Calculated properties

At the DFT (r2SCAN) level, the Ta–C complex (Ta_Hf–C_O) in baddeleyite-type HfO2 (remark: C_O–Ta_Hf(+7) may not be converged) shows a metastable E(+7/+6) - E_VBM of 1.12 eV.